Computed values

With r2SCAN, we obtain for Li$_4$DyTm$_3$S$_8$ (R-3m) a distance to the next valence band of 0.03 eV.
With r2SCAN, we obtain for ScMg$_2$ (Cmcm) an interband ε2 (3 eV) of 11 and an interband ε2 (5 eV) of 3.8.
Calculations on Ni2In-type YbH$_2$ with r2SCAN yield a nearest neighbours (Yb–H) of 2.15 Å.
With r2SCAN, we obtain for CrIr$_2$Al$_8$ (Immm) a formation energy of -0.56 eV per atom.